Computed values

r2SCAN+rVV10 run on clean Mo(110), chlorotrimethylsilane adsorbed, 1.12 nm² cell finished: minimum Cl(molecule)–Mo(surface) distance = 2.64 Å, maximum adsorption-induced Si–Cl bond stretching in the molecule = 3 %, total Bader charge of the adsorbed molecule = -0.06 e